Calculated properties

Compound	System	Functional	Remark	Stable charge with the Fermi level at the VBM of amorphous InGaZnO4 [e]	Stable charge with the Fermi level at the CBM of amorphous InGaZnO4 [e]
missing O atom near the interface of amorphous SiO2 with amorphous InGaZnO4, atomistic model 2	3.4 Å from interface 2 in a-InGaZnO4, coordinated by 1 Ga, 1 In and 1 Zn	HSE06	one site in one model; shallow levels aren't counted; includes a wider rearrangement of the stack; a lower structure may be missing	2	0.00